Computed values

When ordered W0.75Mo0.25SO (space group Pm, #6) (-1% uniaxial strain along [100]) is calculated with optB88-vdW, the strain-induced change in total energy is 1.466 meV atom⁻¹ and the uniaxial stress (+ tensile, − compressive) is -3.155 GPa. When rock-salt CdS (space group Fm-3m) (-0.5% uniaxial strain along [110]) is calculated with N12, the strain-induced change in total energy is 0.210 meV atom⁻¹ and the uniaxial stress (+ tensile, − compressive) is -0.462 GPa. When rutile SnO2 (space group P42/mnm) (-1.2% uniaxial strain along [100]) is calculated with PBEsol, the strain-induced change in total energy is 0.616 meV atom⁻¹ and the uniaxial stress (+ tensile, − compressive) is -1.233 GPa. When LiIn2SbTe2 (space group I-4m2, #119) (-0.75% biaxial strain in the (110) plane) is calculated with PBEsol, the strain-induced change in total energy is 0.433 meV atom⁻¹ and the average in-plane stress (tensile positive) is -0.283 GPa. When ordered In0.25Ga0.75P0.5Sb0.5 (space group R3m, #160) (+3% shear strain between [11-20] and [1-100]) is calculated with LDA, the strain-induced change in total energy is 2.602 meV atom⁻¹ and the shearing stress (τ) is 1.105 GPa. We ran r²SCAN on ordered Ga0.25Al0.75As0.75Sb0.25 (space group Cm, #8) (-0.5% biaxial strain in the (100) plane) and found that its strain-induced change in total energy is 0.610 meV atom⁻¹ and its average in-plane stress (tensile positive) is -0.810 GPa. When low cristobalite (silica) (+2% biaxial strain in the (110) plane) is calculated with Tersoff (force field), the strain-induced change in total energy is 2.657 meV atom⁻¹ and the average in-plane stress (tensile positive) is 1.413 GPa. When MgGa2GeN4 (space group I-42m) (-1% uniaxial strain along [001]) is calculated with PBEsol, the strain-induced change in total energy is 0.451 meV atom⁻¹ and the uniaxial stress (+ tensile, − compressive) is -1.172 GPa.